Calculated properties

When the (001) surface plane of NaLiZnSe2 (sodium lithium zinc selenide) (C2/m) (7.9 Å film) is calculated with r2SCAN meta-GGA, the electron affinity (EA) is 2.3 eV.

We ran DFT-LDA on the (100) surface plane of Rb2SiH5F (I4mm) (5.7 Å film) and found that its electron affinity (EA) is 1.9 eV.